{"compound": "amorphous multicomponent oxide with In, Ga and Zn cations in a mole ratio of 3:1:1", "system": "Ga atom (neighbours O at 1.93, 1.94, 1.98 and 1.98 Å; H at 1.74 Å; nearest metal In at 3.12 Å; 1.58 Å from the defect) at an O vacancy holding one H (charge +1; as H on metal; the missing O was bonded to 2 In and 1 Ga; nearest metals Ga at 1.6 Å, In at 2.2 Å, In at 2.6 Å, In at 3.2 Å and In at 3.6 Å)", "method": "HSE06 on r²SCAN geometries", "remark": "such values missed their lab check; a learned potential made the glass", "⁷¹Ga NMR quadrupolar coupling parameter C_Q [MHz]": 13.2, "asymmetry η_Q of the quadrupole coupling tensor": 0.39}
{"compound": "InGaZnO₄ (amorphous, quench rate = 270 K/ps)", "system": "Ga atom (with a share of the trapped electrons; neighbours O at 1.84, 1.91 and 1.95 Å; nearest metal Ga at 2.46 Å; 3.04 Å from the defect) at interstitial H (charge -1; as a hydroxyl; nearest metals Zn at 2.6 Å, In at 2.6 Å, In at 2.7 Å, Ga at 3.0 Å and In at 3.4 Å)", "method": "r2SCAN", "remark": "such values missed their lab check; a learned potential made the glass; metals trap two of the electrons, and in HSE06 such forms are almost never as stable as charge +1", "⁷¹Ga NMR quadrupolar coupling parameter C_Q [MHz]": -30.0, "asymmetry η_Q of the quadrupole coupling tensor": 0.28}